Within r²SCAN+SOC, the (010) facet of Ca₃Pt₄Si₂ in #12 (slab thickness = 6.4 Å) is found to have a workfunction of 3.32 eV.
Within HISS, the (001) facet of SbSc₅Te₄ in #87 (slab thickness = 8.7 Å) is found to have a workfunction of 3.11 eV.
Within PBEsol, the (311) facet of fcc Pd (slab thickness = 10.5 Å) is found to have a workfunction of 5.05 eV. As measured, Pd (Fm-3m) has a work function of 5.12 eV (given as chemical potential of solid metal).
The (010) facet of Cr₂V₃W₃ in #71 (slab thickness = 4.3 Å) was studied in HSE06, where its workfunction equals 4.72 eV.
Within PBEsol, the (100) facet of GaIn₂Mg₅ in #139 (slab thickness = 6.7 Å) is found to have a workfunction of 3.84 eV.
Within PBEsol, the (110) facet of Co₃Ga₂ in #123 (slab thickness = 4.0 Å) is found to have a workfunction of 4.74 eV.
The (0001) facet of BPd₆Y₂ in #166 (slab thickness = 13.9 Å) was studied in PBEsol, where its workfunction equals 4.39 eV.
Within AM05, a two-dimensional (2D) nanosheet of CuNiS₄ is found to have a workfunction of 5.03 eV.